ordered Cd0.8Zn0.2Se0.8Te0.2 (Cm), neutral native Te interstitial, supercell size: 30 atoms by r2SCAN meta-GGA => largest shift of a host atom 1.461 Å
Ca3Cu2Ni2As4 (P-3m1) by HSE06 hybrid DFT => density of states within about 0.4 eV of the Fermi level 0.283 states/eV per atom
Sr3SeTeS (C2/m) by HSE06 hybrid DFT => theoretical band gap 2.74 eV
Mn2Fe4PdNi5 (P2/m), Re replacing Mn, 1/4 substitution by r2SCAN meta-GGA => density of states within about 0.4 eV of the Fermi level 0.660 states/eV per atom, spin polarisation near the Fermi level -28.45 %, net spin moment of the cell 41.81 μB, largest spin moment on one atom 3.811 μB